[DFT-PBEsol] Zr6GaBi (space group Pm-3), Ge_{Ga} center, site fraction 1/4: density of states within about 0.4 eV of the Fermi level = 1.228 states/eV per atom
[DFT (r2SCAN)] Ti2Ni3Cu (space group P-3m1): density of states within about 0.4 eV of the Fermi level = 0.832 states/eV per atom
[hybrid DFT (HSE06)] Ba2MnO4 (space group I4/mmm), Rb_{Ba} center, site fraction 1/10 (remark: not the ground state): density of states within about 0.4 eV of the Fermi level = 0.150 states/eV per atom, spin polarisation near the Fermi level = -62.18 %, net spin moment of the cell = 16 μB, largest spin moment on one atom = 2.684 μB
[DFT-PBEsol] MnAl (space group P4/mmm), Bi substituting for Mn, 6.25% Bi: density of states within about 0.4 eV of the Fermi level = 0.597 states/eV per atom, spin polarisation near the Fermi level = -34.90 %, net spin moment of the cell = 33.86 μB, largest spin moment on one atom = 2.491 μB
[WC] B2 CoAl: density of states within about 0.4 eV of the Fermi level = 0.475 states/eV per atom
[DFT-PBEsol] Mn2Fe4CoNi2Pd3 (space group Pmm2): density of states within about 0.4 eV of the Fermi level = 0.957 states/eV per atom, spin polarisation near the Fermi level = -37.88 %, largest spin moment on one atom = 3.482 μB, energy of mixing from Mn2Fe4CoNi5 and Mn2Fe4CoPd5 in the Pmm2 structure = 27.31 meV/atom
[DFT (r2SCAN)] La2ScZrAs4 (space group P2/m), neutral v_{Zr} center, simulation box of 32 atoms: density of states within about 0.4 eV of the Fermi level = 0.216 states/eV per atom
[DFT (r2SCAN)] Sc2Rh5ZnB2 (space group P4/mbm), N_{B} center, site fraction 1/8: density of states within about 0.4 eV of the Fermi level = 0.341 states/eV per atom
[hybrid DFT (HSE06)] Sr3MgP (space group Pm-3m), neutral v_{Mg} center, simulation box of 40 atoms: density of states within about 0.4 eV of the Fermi level = 0.705 states/eV per atom
[DFT-PBEsol] InB3P2As2 (space group Amm2): density of states within about 0.4 eV of the Fermi level = 0.079 states/eV per atom, shear modulus (Hill average) = 56.19 GPa, Young's modulus (Hill average) = 143.2 GPa, Poisson's ratio (Hill average) = 0.275, Vickers hardness (empirical estimate) = 8.484 GPa
[hybrid DFT (HSE06)] Ti4C3Bi (space group P6_3/mmc), N_{C} center (site 1 of 2), 4.17% N doping: density of states within about 0.4 eV of the Fermi level = 0.387 states/eV per atom
[hybrid DFT (HSE06)] Sc2NiIn8 (space group P4/mmm), neutral v_{Sc} center, simulation box of 33 atoms: density of states within about 0.4 eV of the Fermi level = 0.336 states/eV per atom
[DFT (r2SCAN)] Sr2AgCuBi2 (space group Amm2): density of states within about 0.4 eV of the Fermi level = 0.078 states/eV per atom
[HISS] RhCoCu2Al6 (space group P3m1), neutral Co_{Al} center (next to 6 Al, 4 Cu and 1 Rh), simulation box of 30 atoms (remark: doubtful: the cells may be in different spin or electronic states, so their differences needn't come from the stated change): density of states within about 0.4 eV of the Fermi level = 0.233 states/eV per atom
[DFT (r2SCAN)] SrCaCuGe2Si (space group Fmmm), Ti substituting for Ca, 1 in 4: density of states within about 0.4 eV of the Fermi level = 0.239 states/eV per atom, spin polarisation near the Fermi level = 9.83 %
[hybrid DFT (HSE06)] CaLaAuZn (space group F-43m), Cu_{Au} center, site fraction 1/8: density of states within about 0.4 eV of the Fermi level = 0.576 states/eV per atom
[hybrid DFT (HSE06)] Nb6Zn7 (space group R-3m), W_{Nb} center (15-fold site), site fraction 1/24: density of states within about 0.4 eV of the Fermi level = 0.416 states/eV per atom
[AM05] LaInO (space group P4/nmm), neutral In_{La} center, simulation box of 24 atoms: density of states within about 0.4 eV of the Fermi level = 0.385 states/eV per atom
[HSE12s] Ca2Ag4ZnAl3 (space group P-4m2): density of states within about 0.4 eV of the Fermi level = 0.443 states/eV per atom
[DFT-PBEsol] Co11Si5 (space group Pm-3m): density of states within about 0.4 eV of the Fermi level = 1.127 states/eV per atom, spin polarisation near the Fermi level = -58.03 %, largest spin moment on one atom = 1.307 μB, magnetocrystalline anisotropy (positive for an easy axis) = 0.000 meV/atom, magnetocrystalline anisotropy per volume (positive for an easy axis) = 0.000 MJ/m³, orbital moment of the most magnetic element = 0.055 μB
[DFT (r2SCAN)] Hf3Ni2Ge3 (space group Cmcm), Zr_{Hf} center (9-fold site), 8.33% Zr doping: density of states within about 0.4 eV of the Fermi level = 0.499 states/eV per atom
[hybrid DFT (HSE06)] CaCuO2 (space group Cmmm), neutral v_{Cu} center (10-fold site), simulation box of 32 atoms: density of states within about 0.4 eV of the Fermi level = 0.163 states/eV per atom
[DFT-PBEsol] Pt2NiGa (space group P4/mmm), Pd_{Pt} center, site fraction 1/16: density of states within about 0.4 eV of the Fermi level = 0.815 states/eV per atom, spin polarisation near the Fermi level = -12.58 %, net spin moment of the cell = 3.452 μB, largest spin moment on one atom = 0.320 μB
[vdW-DF] RuPdGa2 (space group Fm-3m): density of states within about 0.4 eV of the Fermi level = 0.448 states/eV per atom
[hybrid DFT (HSE06)] Au2Cu13 (space group P-1), Li_{Au} center, site fraction 1/4: density of states within about 0.4 eV of the Fermi level = 0.235 states/eV per atom
[DFT (r2SCAN)] SrAuZn11 (space group P-1), neutral v_{Zn} center (next to 10 Zn), simulation box of 26 atoms: density of states within about 0.4 eV of the Fermi level = 0.321 states/eV per atom
[M06-SX] Ti3FeAl3Si2 (space group P-62m): density of states within about 0.4 eV of the Fermi level = 0.376 states/eV per atom
[DFT-PBEsol] Au4In3Sb (space group I4/mmm) (remark: doubtful): density of states within about 0.4 eV of the Fermi level = 0.338 states/eV per atom
[hybrid DFT (HSE06)] AgSO4 (space group P-1), Cl substituting for S, 1 in 6: density of states within about 0.4 eV of the Fermi level = 0.272 states/eV per atom
[SG4] Pt2CoNiAl6 (space group Pm): density of states within about 0.4 eV of the Fermi level = 0.353 states/eV per atom, energy of mixing from PtNiAl3 and PtCoAl3 in the P21/m structure = -4.458 meV/atom
[BEEF-vdW] Rh3Bi2S2 (space group I2_13), neutral H_{i} center, simulation box of 28 atoms (remark: doubtful: the cells may differ in a second way, such as a distortion that only some of them made, so their differences needn't come from the stated change): density of states within about 0.4 eV of the Fermi level = 0.453 states/eV per atom
[DFT (r2SCAN)] IrPt4Pd3 (space group C2/m), Ag substituting for Pd (next to 4 Pd and 8 Pt), 1 in 12: density of states within about 0.4 eV of the Fermi level = 1.340 states/eV per atom